First-principles data

- ScZn5Zr2 (100) surface in No. 139, 4.4 Å thick: r2SCAN meta-GGA work function φ 4.00 eV
- Ta2CrRu in Fm-3m, Au substituting for Ru, 1 in 8: rev-vdW-DF2 density of states N(E) averaged over approximately EF ± 0.4 eV 0.518 states/eV per atom
- Pb3Se4Sn2Te in No. 160: r²SCAN+rVV10 electron effective mass m* 0.17 m_0
- W2SeTe3, sheet: r2SCAN meta-GGA (remark: doubtful) electron affinity χ 3.86 eV
- L10 IrTa, Nb_{Ta} defect, 12.5% Nb substitution: DFT (PBEsol) density of states N(E) averaged over approximately EF ± 0.4 eV 0.685 states/eV per atom
- YInSe3 in R3m, sheet, 1 layer: r²SCAN+D3(BJ) formation energy from the elements -1.35 eV atom⁻¹
- Au6Ba2InTl5 in No. 6: SevenNet-l3i5 (machine-learned potential) isotropic aggregate VS 0.775 km/s, Debye temperature from elastic constants 86.38 K
- AlMgY4Zn2 (10-10) surface in No. 166, 4.4 Å thick: HSE06 hybrid DFT calculated bandgap 0.00 eV
- CMg12Se11 in No. 1, dopants close together: r2SCAN meta-GGA shortest C–C distance 4.064 angstrom
- Ge2Ir2U (100) surface in No. 129, 6.2 Å thick: DFT (PBEsol) (remark: not the ground state) density of states N(E) averaged over approximately EF ± 0.2 eV 1.396 states/eV per atom, spin polarization P close to the Fermi level 70.70 %
- Ir3Sc2Zn (10-10) surface in No. 164, 11.5 Å thick: HSE06 hybrid DFT calculated bandgap 0.00 eV
- CrISe in No. 59, nanosheet, 1-layer: rVV10 electron affinity χ 5.27 eV